alpha-alumina, Hf_Al-Si_Al pair, charge +1, spin 1/2, about C3 symmetry, nucleus: O with 4 Al at 1.86 to 1.98 Å, 4.95 Å from the atom with the most spin, mean of 3 alike
functional: HSE06 hybrid DFT
remark: this charge is never the stable one
¹⁷O HFC principal value A_ii (lowest in magnitude): -2.32 MHz
intermediate-magnitude principal value of the ¹⁷O hyperfine tensor: -2.37 MHz
largest-magnitude principal value of the ¹⁷O hyperfine tensor: -4.52 MHz
A_iso^core(¹⁷O): 0.45 MHz